Relaxed structures from a DFT study of Ga on Si's site near the interface of amorphous SiO2 on amorphous InGaZnO4 (model 2)

They can include metastable forms and reference structures, such as a clean host or a free molecule. Learned potentials proposed many of the starting structures, and made any amorphous part.

A periodic cell (Ga41In40O300Si69Zn40, net moment 1 μB), relaxed in HSE06:
490
Lattice="11 11 0 -11 11 0 0 0 26.7144" pbc="T T T"
In -2.663 5.686 0.042
O -7.473 9.073 0.121
In -0.003 9.054 0.086
O 3.538 9.08 0.148
O -4.053 12.418 0.14
O 6.948 12.4 0.108
In -2.634 16.695 0.057
In -0.003 20.043 0.072
Zn 9.015 12.15 0.193
Zn -1.993 12.157 0.225
O -3.777 3.891 0.513
O -3.768 14.909 0.543
Zn -0.298 3.521 0.619
Zn -0.289 14.518 0.643
O -4.275 6.871 0.736
O 6.741 6.881 0.731
O -4.179 9.442 0.911
O 6.807 9.444 0.927
Zn -5.12 11.104 0.943
Zn 5.875 11.11 0.946
O -1.257 10.563 0.997
O 9.752 10.559 0.976
Ga -8.455 10.546 1.105
Ga 2.549 10.534 1.145
Zn 2.685 7.584 1.24
Zn 2.681 18.589 1.231
O -1.221 18.86 1.341
O -1.214 7.868 1.355
O -1.511 2.395 1.736
Zn 2.333 2.595 1.723
O 3.989 6.275 1.712
O 3.982 17.282 1.716
O 1.466 9.181 1.834
O -6.767 11.028 1.801
O 4.235 11.04 1.822
O -1.502 13.399 1.768
Zn 2.339 13.578 1.76
O 1.465 20.193 1.809
O 0.974 4.086 2.028
O -1.952 5.332 2.05
O 0.987 15.08 2.051
O -1.933 16.334 2.063
O -9.364 11.877 2.152
O 1.635 11.867 2.187
Zn -0.271 6.54 2.33
In -2.487 9.24 2.276
In 8.514 9.242 2.264
Zn -0.275 17.55 2.341
Zn -0.443 0.762 2.424
Zn -0.446 11.756 2.45
In -3.103 3.431 2.585
In -5.254 6.665 2.598
In 5.756 6.667 2.587
In -3.1 14.434 2.604
O 1.51 6.838 2.947
O 1.507 17.85 2.941
O -7.489 14.361 2.973
O 3.526 14.367 2.982
In 2.874 5.284 3.209
In 2.863 16.284 3.204
O -4.399 13.03 3.397
O 6.604 13.028 3.389
O -3.526 7.647 3.455
O 7.48 7.649 3.453
Ga -6.444 10.28 3.483
Ga 4.561 10.282 3.499
O -2.075 10.822 3.546
O 8.931 10.826 3.529
O -4.239 5.079 3.643
O -4.234 16.082 3.642
Ga 1.638 19.605 3.637
Ga 1.635 8.595 3.652
O -7.469 8.776 3.733
O 3.532 8.779 3.743
In 0.091 3.639 3.84
Ga -2.5 5.986 3.799
O -4.648 10.202 3.777
O 6.357 10.203 3.787
Ga -2.496 16.992 3.808
In 0.087 14.634 3.854
Zn -6.2 13.415 4.022
Zn 4.806 13.414 4.034
O 0.153 1.659 4.22
O 0.147 12.657 4.244
Zn -9.091 11.839 4.261
Zn 1.906 11.836 4.295
O -1.848 4.058 4.37
O 4.454 6.283 4.42
O -0.917 6.696 4.402
Ga -3.645 11.675 4.429
Ga 7.364 11.675 4.42
O -1.848 15.066 4.385
O 4.448 17.279 4.426
O -0.916 17.707 4.411
O -7.145 11.639 4.511
O 3.86 11.64 4.528
O 0.915 10.018 4.63
O 0.919 21.023 4.615
O 1.548 4.667 5.088
Zn -4.119 8.69 5.12
Zn 6.888 8.69 5.12
Zn 10.089 11.115 5.139
O 1.547 15.671 5.094
Zn -0.92 11.111 5.156
Ga -5.26 16.158 5.326
Ga 5.739 16.157 5.33
Ga -7.287 7.731 5.465
Ga 3.719 7.732 5.464
O 1.784 18.798 5.545
O 1.787 7.793 5.55
O 8.62 12.347 5.643
O -6.438 14.68 5.587
O 4.565 14.678 5.599
O -2.387 12.348 5.652
O -5.973 9.022 5.979
O 5.034 9.021 5.983
Ga 2.771 3.644 6.141
In 0.247 6.362 6.109
O -4.366 6.73 6.143
O 6.64 6.731 6.135
O -2.695 9.57 6.109
O 8.314 9.573 6.105
Ga 2.772 14.647 6.146
In 0.25 17.363 6.115
O -4.839 11.97 6.257
O 6.168 11.975 6.265
O -8.656 12.838 6.274
O 2.334 12.844 6.273
In -1.991 3.25 6.384
O -3.954 4.23 6.407
In -1.99 14.249 6.394
O -3.955 15.229 6.404
Ga 1.093 9.502 6.474
In -6.694 11.073 6.525
In 4.321 11.068 6.536
Ga 1.093 20.502 6.464
O -0.005 10.993 6.929
O -0.002 21.994 6.915
O 3.952 6.696 7.038
O 3.945 17.703 7.046
O -1.457 5.32 7.086
O -1.453 16.321 7.091
Ga -3.268 5.797 7.325
O -8.307 9.896 7.271
O 2.696 9.897 7.273
Zn -3.15 11.39 7.29
Zn 7.858 11.392 7.285
Zn -4.846 13.698 7.273
Zn 6.157 13.7 7.284
Ga -3.265 16.798 7.319
Ga 0.879 1.515 7.405
O -0.144 3.032 7.375
O -0.135 8.341 7.443
Ga 0.878 12.516 7.411
O -0.147 14.032 7.391
O -0.13 19.344 7.447
Zn -5.451 7.749 7.5
Zn 5.553 7.744 7.501
Ga -1.957 8.84 7.583
Ga -1.952 19.841 7.58
O 2.806 4.138 7.897
O 2.809 15.137 7.903
O -2.958 13.281 8.133
O 8.049 13.283 8.13
O 1.041 6.108 8.166
O 1.046 17.111 8.173
O -2.792 7.397 8.35
O -2.793 18.399 8.341
Ga 2.945 5.974 8.366
Ga 2.95 16.971 8.376
Zn -0.083 4.541 8.598
O -6.599 11.619 8.597
O 4.401 11.625 8.604
Zn -0.073 15.542 8.609
O -2.638 10.121 8.787
O 8.369 10.121 8.786
Zn -7.684 13.527 8.88
Zn 3.319 13.528 8.891
O -5.609 14.077 9.003
O 5.398 14.079 9.016
O -3.831 5.267 9.069
O -5.587 8.746 9.065
O 5.414 8.744 9.063
O -9.366 12.482 9.084
O 1.637 12.481 9.088
O -3.834 16.268 9.061
Ga 0.638 7.826 9.228
In -7.464 9.707 9.176
In 3.54 9.708 9.179
Ga 0.64 18.827 9.232
O 2.546 7.746 9.543
O 2.548 18.748 9.56
Ga -2.402 2.702 9.81
O 4.145 5.768 9.81
Ga -2.314 6.193 9.826
Ga -2.404 13.703 9.811
O 4.145 16.764 9.825
Ga -2.318 17.194 9.817
Ga -5.369 15.664 9.909
Ga 5.637 15.665 9.925
O 0.483 9.579 10.04
Zn -1.183 10.578 10.024
Zn 9.82 10.577 10.029
O -1.519 4.396 10.129
O -1.525 15.397 10.127
O 0.485 20.576 10.055
O -1.05 1.512 10.187
O -0.701 7.088 10.236
O -1.054 12.513 10.195
O -0.705 18.087 10.231
In -3.976 8.97 10.296
In 7.029 8.979 10.289
In -5.722 12.354 10.4
In 5.278 12.36 10.412
Ga 0.679 1.991 10.541
Ga 0.678 12.994 10.541
O 1.037 3.784 10.913
O -7.301 13.638 10.855
O 3.702 13.65 10.869
O 1.039 14.793 10.893
Ga 3.668 7.07 11.14
O -7.542 10.56 11.058
O 3.464 10.555 11.063
O -3.66 13.154 11.09
O 7.354 13.163 11.099
O -3.152 7.142 11.186
O -3.156 18.146 11.173
Ga 3.666 18.075 11.152
O -4.919 10.642 11.296
O 6.089 10.646 11.282
O -2.296 9.739 11.521
O 8.71 9.741 11.524
Ga 2.74 3.889 11.692
In 1.546 10.1 11.741
Ga 2.733 14.9 11.697
O -5.103 15.755 11.737
In -9.453 10.104 11.756
O 5.92 15.759 11.751
Zn -0.433 4.667 11.921
O -5.734 7.862 11.883
O 5.258 7.858 11.887
Zn -0.433 15.672 11.909
O 0.906 1.093 12.118
O 0.918 12.091 12.111
O 2.98 5.663 12.249
In -1.373 18.949 12.247
In -1.373 7.95 12.251
O 2.665 8.246 12.271
O 2.979 16.674 12.264
O 2.681 19.258 12.296
In -3.377 11.408 12.42
In 7.616 11.404 12.426
In -6.623 9.644 12.736
Zn -4.125 14.381 12.659
Zn 6.915 14.394 12.673
O -0.261 6.307 12.838
In -4.345 6.43 12.779
In 4.359 9.627 12.753
O -0.246 17.312 12.827
In -4.339 17.422 12.763
Zn 1.434 7.027 13.173
Zn 1.427 18.061 13.198
O 0.276 9.056 13.291
O 0.287 20.05 13.317
O 2.625 3.405 13.464
O -4.812 12.803 13.482
O 6.196 12.821 13.474
O 2.582 14.428 13.47
O -2.952 15.699 13.522
O -0.671 3.44 13.624
O -2.936 4.716 13.572
O -0.702 14.406 13.562
O -2.87 7.577 13.84
O -8.586 10.484 13.806
O 2.421 10.458 13.794
O -2.863 18.575 13.823
In 0.961 2.108 13.898
O -2.057 11.645 13.869
O 8.922 11.641 13.887
In 0.939 13.105 13.891
O -5.442 10.451 14.184
O 5.567 10.47 14.163
In 3.474 5.084 14.27
In 3.433 16.097 14.29
O -5.757 6.237 14.428
O 5.278 6.218 14.42
Si 1.114 9.836 14.476
Si -1.854 15.044 14.542
Si 1.113 20.857 14.493
Si -1.836 4.064 14.595
Si -5.392 11.962 14.749
Si 5.603 11.978 14.732
O 0.15 11.046 14.999
O -10.862 11.063 15.008
O 2.165 6.491 15.062
O 2.156 17.519 15.122
Si -1.487 10.936 15.162
Si 9.501 10.929 15.174
O -6.833 12.535 15.226
O 4.155 12.555 15.18
Si -2.85 8.076 15.377
O -2.012 9.439 15.382
O 9.01 9.419 15.385
O -2.709 13.982 15.427
Si -2.839 19.059 15.367
O -2.692 2.984 15.451
O 4.013 8.231 15.608
O 1.657 2.459 15.739
Si -5.719 7.235 15.734
Si 5.293 7.243 15.71
O -6.99 8.237 15.695
O 1.417 8.889 15.742
O 1.636 13.431 15.736
O -1.134 15.959 15.671
O -1.148 4.973 15.772
O -4.414 8.141 15.825
O 6.593 8.153 15.801
O 1.422 19.932 15.776
Si 2.51 7.751 16.035
O -4.408 12.103 16.041
O 6.57 12.126 16.036
Si -7.815 13.418 16.128
Si 3.165 13.393 16.116
Si 2.494 18.784 16.087
O 3.904 3.986 16.153
O 3.856 14.98 16.165
O -2.18 7.17 16.512
O -1.824 11.747 16.505
O 9.148 11.729 16.522
Si -3.027 12.817 16.492
Si 7.959 12.813 16.498
O -2.191 18.12 16.479
O -5.921 6.21 16.972
O 5.07 6.24 16.96
Si -1.509 16.768 17.026
Si -1.617 5.787 17.092
Si 4.695 4.742 17.415
Si 4.636 15.731 17.43
O 2.526 7.469 17.608
O 3.22 12.889 17.635
O -7.797 12.964 17.665
O 2.49 18.572 17.69
O -4.987 14.946 17.783
O -2.768 5.01 17.92
O 5.894 14.874 17.865
O -3.046 13.368 18.006
O 7.925 13.374 18.012
O -2.595 15.984 17.954
O -0.262 17.107 17.963
O -0.463 6.136 18.168
O 0.777 0.837 18.399
O 0.813 11.708 18.397
Si -3.625 3.791 18.522
Si -3.541 14.812 18.506
O 3.716 4.766 18.67
O 3.622 15.856 18.654
Si 2.098 12.679 18.769
Si -8.951 12.813 18.773
Si 2.581 7.867 19.171
O -1.094 9.743 19.248
O 9.864 9.883 19.238
Si 2.64 19.003 19.218
O 1.429 3.22 19.253
O 1.502 14.081 19.278
O 3.003 9.394 19.432
O -7.882 9.503 19.472
Si -0.12 0.118 19.555
Si -0.095 11.01 19.555
Si -0.144 6.52 19.715
Ga -0.244 17.342 19.747
O 1.143 7.481 19.769
O 2.988 11.979 19.927
O 3.676 7.009 19.965
O -8.086 12.128 19.966
O -3.672 3.835 20.129
Si 3.833 5.428 20.149
O -3.643 14.852 20.112
O 3.51 17.997 20.11
O 1.257 18.594 20.053
Si 3.784 16.392 20.172
O -1.026 12.1 20.332
O -0.999 1.226 20.368
O -1.301 7.407 20.435
O 0.126 5.131 20.519
Si 2.6 10.533 20.516
Si -8.397 10.656 20.523
O -1.313 18.565 20.498
Si -1.688 8.971 20.59
O -9.989 10.489 20.554
O 1.002 10.471 20.629
Si -1.702 20.098 20.593
Si 1.282 4.001 20.662
Si 1.331 14.817 20.71
O 0.134 15.864 20.676
O 5.281 16.314 20.689
O -5.729 16.238 20.776
O -3.279 9.043 20.945
O 7.708 9.196 20.949
O 2.668 4.756 21.028
O 2.724 15.607 21.067
Si -4.484 15.43 21.371
Si 6.483 15.474 21.355
O 1.038 2.876 21.791
O -1.154 9.953 21.82
O 9.853 10.089 21.817
Si -1.564 11.566 21.772
Si 9.427 11.687 21.797
O 1.176 13.638 21.808
O -3.184 11.525 21.875
O 7.808 11.647 21.922
O 3.224 10.39 21.97
O -7.779 10.525 21.974
O -3.624 5.481 22.209
Si -3.724 10.008 22.204
Si 7.289 10.114 22.239
O -3.623 16.453 22.236
O -5.32 9.897 22.282
O -5.097 14.223 22.25
O 5.803 14.323 22.251
O 5.705 9.957 22.358
O -0.922 12.478 22.928
O -0.938 1.603 22.957
Si -6.562 10.613 23.012
Si 4.409 10.631 23.017
Si 0.499 2.312 23.194
Si 0.512 13.191 23.193
O 4.788 12.163 23.322
O -1.367 4.984 23.402
O -2.166 7.393 23.369
O -6.096 12.098 23.411
O -1.375 16.025 23.414
O -2.228 18.431 23.363
Si -2.728 5.872 23.494
Si -2.739 16.897 23.511
Si -5.672 13.632 23.617
Si 5.251 13.669 23.6
O -3.142 9.712 23.695
O 7.912 9.8 23.711
O -9.598 12.25 24.032
O 1.392 12.169 24.095
O 0.529 3.534 24.23
O -7.029 14.369 24.169
O 3.916 14.401 24.201
O 0.469 14.463 24.166
O 0.93 6.056 24.293
O -7.074 9.877 24.338
O 0.961 16.977 24.301
Si -2.118 8.652 24.386
O 3.938 9.957 24.395
Si -2.115 19.682 24.382
Si -0.212 4.925 24.503
Si -0.212 15.873 24.489
O 6.415 13.805 24.731
O 3.213 7.402 24.791
O -4.529 13.824 24.758
O 3.228 18.334 24.812
O -0.665 20.138 24.845
O -3.469 5.611 24.872
O -0.694 9.165 24.864
O -3.463 16.642 24.902
Si 2.067 6.417 25.385
Si -6.986 8.646 25.367
Si 4.016 8.688 25.38
Si 2.062 17.373 25.411
O -5.407 8.304 25.471
O 5.589 8.318 25.474
Si 1.218 1.303 25.656
Si 3.471 3.554 25.693
Si 1.2 12.269 25.706
Si 3.447 14.531 25.737
O -2.83 8.149 25.784
O 8.172 8.207 25.787
O 2.787 5.002 25.876
O -0.783 4.923 26.039
O -0.772 15.879 26.033
O 2.759 15.97 25.962
O -0.207 1.858 26.176
O 2.379 2.414 26.246
O -0.218 12.848 26.207
O 1.524 10.818 26.322
O -9.444 10.851 26.263
O 2.363 13.381 26.281
Si -4.646 13.883 26.375
Si 6.34 13.86 26.352
O 1.327 7.17 26.603
Si -4.241 8.219 26.551
Si 6.76 8.232 26.55
O 1.313 18.162 26.601
O -6.244 14.193 26.654
O 4.747 14.154 26.669

A periodic cell (Ga41In40O300Si69Zn40, charge -1), relaxed in HSE06:
490
Lattice="11 11 0 -11 11 0 0 0 26.7144" pbc="T T T"
In -2.656 5.685 0.042
In -2.646 16.697 0.042
O -7.461 9.074 0.126
In -0.002 9.054 0.086
O -4.046 12.416 0.133
O 6.944 12.411 0.127
In -0.005 20.052 0.071
O 3.533 9.075 0.158
Zn -1.986 12.162 0.216
Zn 9.015 12.155 0.194
O -3.779 3.9 0.528
O -3.765 14.906 0.54
Zn -0.288 3.518 0.618
Zn -0.289 14.525 0.633
O -4.266 6.87 0.74
O 6.732 6.881 0.735
O -4.18 9.44 0.904
O 6.809 9.446 0.929
Zn -5.122 11.101 0.922
Zn 5.872 11.108 0.942
O -1.257 10.566 0.993
O 9.751 10.568 0.983
Ga -8.448 10.545 1.103
Ga 2.545 10.539 1.139
Zn 2.682 7.583 1.243
Zn 2.683 18.59 1.224
O -1.213 7.874 1.36
O -1.212 18.876 1.357
O -1.506 2.402 1.74
Zn 2.344 2.593 1.715
O 3.984 6.273 1.715
Zn 2.339 13.582 1.746
O 3.982 17.282 1.715
O 1.46 9.187 1.832
O -6.76 11.034 1.799
O 4.233 11.043 1.819
O -1.498 13.404 1.766
O 1.471 20.196 1.811
O 0.983 4.086 2.029
O 0.987 15.086 2.047
O -1.944 5.336 2.054
O -1.939 16.342 2.057
O -9.356 11.878 2.153
O 1.636 11.871 2.186
Zn -0.271 6.545 2.33
In -2.49 9.246 2.272
In 8.514 9.248 2.268
Zn -0.273 17.55 2.335
Zn -0.437 0.765 2.42
Zn -0.444 11.76 2.444
In -3.101 3.433 2.589
In -5.253 6.665 2.595
In 5.752 6.668 2.588
In -3.098 14.438 2.598
O 1.509 6.842 2.949
O 1.509 17.85 2.939
O -7.485 14.359 2.972
O 3.518 14.364 2.985
In 2.869 5.28 3.206
In 2.862 16.284 3.2
O -4.394 13.035 3.4
O 6.604 13.034 3.398
O -3.526 7.65 3.454
O 7.476 7.652 3.454
Ga -6.438 10.282 3.479
Ga 4.559 10.284 3.495
O -2.072 10.826 3.544
O 8.926 10.831 3.534
O -4.237 5.081 3.642
O -4.236 16.084 3.639
Ga 1.641 19.606 3.633
Ga 1.634 8.599 3.651
O -7.463 8.778 3.731
O 3.531 8.78 3.74
In 0.09 3.637 3.834
Ga -2.498 5.991 3.798
O -4.642 10.204 3.776
O 6.354 10.207 3.787
In 0.087 14.635 3.847
Ga -2.497 16.996 3.801
Zn -6.197 13.415 4.021
Zn 4.804 13.415 4.034
O 0.154 1.658 4.217
O 0.148 12.659 4.243
Zn -9.087 11.84 4.26
Zn 1.907 11.841 4.291
O -1.846 4.06 4.372
O 4.45 6.282 4.421
O -0.919 6.702 4.407
Ga -3.641 11.678 4.43
Ga 7.362 11.677 4.426
O -1.847 15.067 4.381
O 4.449 17.279 4.423
O -0.917 17.707 4.41
O -7.14 11.638 4.512
O 3.859 11.641 4.528
O 0.917 10.02 4.63
O 0.923 21.024 4.613
O 1.547 4.667 5.085
Zn -4.114 8.692 5.12
Zn 6.885 8.691 5.119
Zn 10.09 11.117 5.136
O 1.547 15.671 5.092
Zn -0.916 11.111 5.154
Ga -5.26 16.157 5.322
Ga 5.74 16.157 5.328
Ga -7.285 7.732 5.461
Ga 3.717 7.732 5.464
O 1.787 18.798 5.542
O 1.786 7.795 5.551
O 8.622 12.349 5.647
O -6.438 14.68 5.585
O 4.564 14.68 5.598
O -2.382 12.349 5.654
O -5.969 9.021 5.976
O 5.032 9.021 5.982
Ga 2.77 3.646 6.138
In 0.246 6.362 6.112
O -4.364 6.73 6.138
O 6.635 6.728 6.132
O -2.689 9.57 6.109
O 8.31 9.574 6.104
Ga 2.771 14.65 6.146
In 0.249 17.363 6.113
O -4.834 11.969 6.257
O 6.169 11.974 6.263
O -8.66 12.841 6.266
O 2.337 12.846 6.275
In -1.988 3.252 6.386
O -3.952 4.23 6.403
In -1.985 14.25 6.393
O -3.954 15.227 6.398
Ga 1.094 9.503 6.476
In -6.687 11.068 6.525
In 4.32 11.068 6.537
Ga 1.095 20.502 6.46
O -0.002 10.995 6.927
O -0.001 21.994 6.911
O 3.949 6.699 7.039
O 3.946 17.702 7.04
O -1.454 5.319 7.085
O -1.454 16.318 7.087
Ga -3.265 5.798 7.321
O -8.306 9.895 7.269
O 2.697 9.898 7.276
Zn -3.145 11.391 7.294
Zn 7.86 11.393 7.288
Zn -4.842 13.697 7.272
Zn 6.158 13.701 7.281
Ga -3.265 16.796 7.313
Ga 0.88 1.516 7.401
O -0.142 3.034 7.377
O -0.134 8.344 7.447
Ga 0.881 12.517 7.413
O -0.143 14.033 7.39
O -0.131 19.344 7.438
Zn -5.449 7.747 7.497
Zn 5.554 7.743 7.5
Ga -1.957 8.843 7.588
Ga -1.953 19.841 7.577
O 2.805 4.14 7.893
O 2.81 15.141 7.904
O -2.956 13.283 8.134
O 8.047 13.285 8.13
O 1.04 6.108 8.166
O 1.044 17.109 8.166
O -2.79 7.395 8.345
O -2.796 18.398 8.332
Ga 2.942 5.976 8.366
Ga 2.95 16.977 8.375
Zn -0.077 4.539 8.607
O -6.599 11.62 8.595
O 4.405 11.623 8.605
Zn -0.07 15.54 8.616
O -2.639 10.122 8.79
O 8.369 10.12 8.784
Zn -7.682 13.527 8.875
Zn 3.319 13.532 8.892
O -5.61 14.078 8.996
O 5.395 14.081 9.01
O -3.828 5.265 9.061
O 5.415 8.744 9.06
O -5.586 8.75 9.056
O -9.363 12.481 9.077
O 1.641 12.479 9.089
O -3.837 16.268 9.052
Ga 0.636 7.83 9.232
In -7.464 9.706 9.178
In 3.542 9.708 9.184
Ga 0.638 18.826 9.226
O 2.543 7.749 9.546
O 2.545 18.744 9.551
Ga -2.403 2.701 9.811
O 4.14 5.769 9.81
Ga -2.316 6.192 9.825
Ga -2.405 13.698 9.816
O 4.153 16.773 9.817
Ga -2.321 17.192 9.812
Ga -5.372 15.665 9.903
Ga 5.639 15.667 9.919
Zn -1.197 10.578 10.043
Zn 9.815 10.577 10.034
O 0.482 20.576 10.044
O -1.52 4.395 10.13
O 0.472 9.578 10.052
O -1.527 15.395 10.124
O -1.048 1.512 10.176
O -0.703 7.085 10.234
O -1.049 12.513 10.188
O -0.711 18.089 10.218
In -3.991 8.966 10.31
In 7.025 8.976 10.293
In -5.722 12.356 10.399
In 5.284 12.365 10.412
Ga 0.681 1.99 10.534
Ga 0.681 12.992 10.543
O -7.303 13.64 10.849
O 1.036 3.786 10.899
O 3.704 13.649 10.867
O 1.042 14.792 10.885
Ga 3.666 7.066 11.148
O -7.546 10.552 11.059
O 3.461 10.551 11.067
O -3.662 13.146 11.091
O 7.352 13.16 11.096
O -3.153 7.138 11.184
O -3.16 18.143 11.163
Ga 3.668 18.07 11.156
O -4.929 10.644 11.288
O 6.087 10.646 11.279
O -2.311 9.734 11.528
O 8.706 9.738 11.524
Ga 2.737 3.889 11.689
In -9.459 10.096 11.749
In 1.543 10.1 11.748
Ga 2.734 14.899 11.699
O -5.104 15.753 11.727
O 5.932 15.757 11.74
Zn -0.432 4.666 11.924
O -5.731 7.871 11.876
O 5.258 7.858 11.886
Zn -0.431 15.666 11.911
O 0.908 1.089 12.107
O 0.918 12.092 12.116
In -1.373 18.944 12.243
O 2.979 5.66 12.254
In -1.373 7.95 12.253
O 2.665 8.243 12.277
O 2.994 16.666 12.262
O 2.674 19.248 12.288
In -3.412 11.393 12.448
In 7.606 11.398 12.436
Zn -4.123 14.381 12.653
Zn 6.92 14.395 12.674
O -0.254 6.309 12.833
In -4.343 6.428 12.779
In -6.648 9.633 12.758
In 4.356 9.624 12.76
O -0.238 17.312 12.809
In -4.338 17.415 12.76
Zn 1.436 7.029 13.189
Zn 1.428 18.06 13.23
O 0.279 9.054 13.3
O 0.288 20.047 13.304
O 2.612 3.398 13.456
O -4.831 12.82 13.485
O 6.189 12.826 13.471
O 2.581 14.426 13.468
O -2.948 15.699 13.499
O -0.667 3.447 13.62
O -2.928 4.719 13.565
O -0.7 14.406 13.556
O -2.861 7.578 13.836
O -8.582 10.474 13.795
O 2.423 10.458 13.797
O -2.864 18.568 13.806
In 0.95 2.097 13.892
O -2.057 11.619 13.865
O 8.95 11.684 13.855
In 0.941 13.111 13.899
O -5.426 10.468 14.162
O 5.578 10.473 14.154
In 3.463 5.067 14.281
In 3.432 16.094 14.303
O -5.748 6.231 14.407
O 5.275 6.194 14.411
Si 1.118 9.836 14.484
Si -1.859 15.047 14.534
Si 1.118 20.845 14.489
Si -1.831 4.071 14.595
Si 5.605 11.981 14.733
Si -5.403 11.972 14.753
O 0.149 11.043 15.007
O -10.856 11.059 14.985
O 2.168 6.489 15.076
Si 9.505 10.947 15.144
O 2.151 17.516 15.111
Si -1.489 10.927 15.168
O -6.851 12.522 15.234
O 4.157 12.545 15.192
O 8.969 9.453 15.321
Si -2.858 8.073 15.376
O -1.997 9.425 15.397
O -2.718 13.965 15.387
Si -2.829 19.061 15.35
O -2.692 2.998 15.453
O -6.998 8.233 15.626
O 4.029 8.213 15.603
O 1.639 2.45 15.731
Si -5.725 7.242 15.711
Si 5.302 7.213 15.707
O 1.433 8.89 15.746
O 1.648 13.431 15.738
O -1.161 15.962 15.663
O -1.139 4.984 15.765
O 6.604 8.119 15.795
O -4.425 8.161 15.791
O 1.419 19.917 15.761
Si 2.525 7.751 16.046
O -4.416 12.111 16.041
O 6.584 12.123 16.026
Si -7.84 13.398 16.142
Si 3.176 13.399 16.128
Si 2.499 18.775 16.104
O 3.875 3.969 16.159
O 3.875 14.978 16.158
O -2.222 7.15 16.515
O -1.835 11.747 16.502
O 9.163 11.741 16.495
Si -3.031 12.826 16.482
Si 7.968 12.816 16.496
O -2.123 18.165 16.451
O -5.902 6.211 16.942
O 5.076 6.204 16.95
Si -1.529 16.776 17.031
Si -1.608 5.788 17.095
Si 4.661 4.723 17.427
Si 4.657 15.74 17.429
O 2.554 7.494 17.621
O 3.227 12.905 17.647
O -7.83 12.944 17.674
O 2.556 18.56 17.674
O -5.063 14.885 17.839
O 5.936 14.89 17.827
O -2.735 16.033 17.846
O -2.71 4.985 17.953
O -3.039 13.401 17.985
O 7.934 13.359 18.012
O -0.312 17.027 17.996
O -0.443 6.18 18.145
O 0.757 0.806 18.437
O 0.823 11.75 18.402
Si -3.608 3.779 18.527
Si -3.572 14.833 18.489
O 3.656 4.803 18.658
O 3.661 15.834 18.655
Si 2.105 12.725 18.791
Si -8.967 12.777 18.804
Si 2.597 7.886 19.188
O -1.085 9.771 19.24
O 1.418 3.201 19.261
O 9.854 9.856 19.274
O 1.516 14.122 19.293
Si 2.56 18.967 19.259
O 3.02 9.412 19.454
O -7.937 9.502 19.477
Si -0.089 11.042 19.548
Si 10.865 11.087 19.606
Si -0.136 6.541 19.702
O 1.153 7.5 19.77
Ga -0.177 17.485 19.767
O 2.995 12.003 19.94
O 1.155 18.704 19.9
O 3.678 7.019 19.992
O -8.083 12.113 19.985
O 3.671 18.058 20.003
O -3.666 3.805 20.132
Si 3.814 5.431 20.15
O -3.624 14.875 20.099
Si 3.809 16.474 20.149
O -1.026 12.122 20.329
O -1.051 1.2 20.385
O -1.29 7.432 20.422
O 0.123 5.143 20.493
Si -8.416 10.628 20.535
Si 2.601 10.56 20.524
O -1.5 18.498 20.49
Si -1.675 8.997 20.582
O 1.004 10.493 20.62
Si -1.758 20.047 20.598
Si 1.267 4 20.656
O -10.013 10.569 20.663
Si 1.329 14.914 20.704
O 0.114 15.921 20.666
O -5.74 16.211 20.745
O 5.293 16.282 20.699
O -3.264 9.069 20.944
O 7.645 9.231 20.944
O 2.653 4.758 21.032
O 2.72 15.711 21.043
Si -4.479 15.438 21.354
Si 6.484 15.449 21.354
O 1.007 2.893 21.798
O -1.138 9.972 21.817
O 9.792 10.048 21.841
Si -1.546 11.587 21.774
Si 9.402 11.654 21.817
O 1.203 13.718 21.813
O -3.165 11.544 21.897
O 3.197 10.419 21.991
O -7.771 10.517 21.987
O 7.785 11.656 21.982
O -3.612 5.448 22.212
Si -3.708 10.023 22.209
O -5.084 14.228 22.241
O -3.651 16.471 22.238
O -5.299 9.908 22.299
Si 7.26 10.118 22.253
O 5.823 14.291 22.26
O 5.673 9.971 22.383
O -0.889 12.502 22.919
O -0.937 1.568 22.974
Si -6.555 10.618 23.008
Si 4.382 10.644 23.04
Si 0.489 2.296 23.192
Si 0.54 13.233 23.177
O -1.358 4.979 23.405
O -2.17 7.382 23.366
O -6.091 12.107 23.409
O 4.762 12.168 23.378
O -1.398 16 23.424
O -2.209 18.421 23.383
Si -2.726 5.858 23.491
Si -2.749 16.896 23.505
Si -5.662 13.637 23.605
Si 5.254 13.672 23.613
O -3.12 9.714 23.699
O 7.863 9.772 23.733
O -9.59 12.246 24.033
O 1.413 12.2 24.085
O 0.519 3.513 24.243
O -7.017 14.379 24.166
O 3.928 14.43 24.207
O 0.478 14.479 24.189
O 0.94 6.038 24.298
O 0.937 17 24.303
Si -2.11 8.64 24.382
O -7.047 9.898 24.357
O 3.906 9.954 24.41
Si -2.126 19.683 24.385
Si -0.206 4.911 24.506
Si -0.223 15.883 24.487
O 6.415 13.81 24.748
O 3.217 7.39 24.806
O -4.522 13.827 24.752
O 3.215 18.353 24.808
O -3.461 5.602 24.876
O -0.681 9.14 24.863
O -3.484 16.644 24.895
O -0.687 20.17 24.857
Si 2.07 6.404 25.395
Si -6.981 8.653 25.365
Si 4.01 8.686 25.388
Si 2.049 17.391 25.402
O -5.408 8.283 25.472
O 5.586 8.329 25.482
Si 1.224 1.299 25.653
Si 3.479 3.547 25.689
Si 1.208 12.286 25.693
Si 3.447 14.554 25.738
O -2.826 8.144 25.783
O 8.175 8.189 25.799
O 2.791 4.992 25.888
O -0.776 4.919 26.045
O -0.779 15.892 26.037
O 2.749 15.99 25.959
O -0.197 1.851 26.189
O 2.388 2.406 26.245
O -0.213 12.852 26.206
O -9.442 10.847 26.265
O 1.53 10.833 26.313
O 2.367 13.398 26.283
Si -4.64 13.881 26.367
Si 6.334 13.871 26.366
Si -4.239 8.212 26.547
O 1.324 7.16 26.609
Si 6.759 8.232 26.553
O 1.308 18.177 26.601
O -6.237 14.184 26.652
O 4.742 14.178 26.68
